First-principles data

AgAuV10 in C2/m, monoclinic
functional: PBEsol
elastic Debye temperature θD: 394.4 K

Al2La3 in Immm, orthorhombic
functional: HSE06
elastic Debye temperature θD: 242.8 K

Ag3F2Se in Immm, orthorhombic
functional: PBEsol
elastic Debye temperature θD: 119.5 K

Au2Ga2S3Se in C2
functional: GAM
elastic Debye temperature θD: 179.6 K

HgAs2 in Pna21
functional: HSE06
elastic Debye temperature θD: 203.6 K

BaPb2S3 in Immm, orthorhombic
functional: PBEsol
elastic Debye temperature θD: 176.5 K

AsHKNa in P3m1, trigonal
functional: HISS
elastic Debye temperature θD: 217.3 K

Ca2Se4Sn in Pbam, orthorhombic
functional: PBEsol
elastic Debye temperature θD: 258.0 K

NbRh2 in Cmmm, orthorhombic
functional: HSE06
elastic Debye temperature θD: 414.2 K

LaS2Sc in P4/mmm, tetragonal
functional: PBEsol
elastic Debye temperature θD: 343.9 K

BaNa2Sb2Sr in P-4m2, tetragonal
functional: PBEsol
elastic Debye temperature θD: 171.8 K

CaLiPdZn in R3m, rhombohedral
functional: PBEsol
elastic Debye temperature θD: 241.8 K

COSn4 in P2/m, monoclinic
functional: r2SCAN
elastic Debye temperature θD: 144.3 K

BaSrSe2O6 in R-3
functional: HSE06
elastic Debye temperature θD: 265.2 K

Al2AsB4N5 in R3, rhombohedral
functional: r2SCAN
elastic Debye temperature θD: 940.0 K

Pd5AuAg2 in P2/m
functional: PBEsol
elastic Debye temperature θD: 276.4 K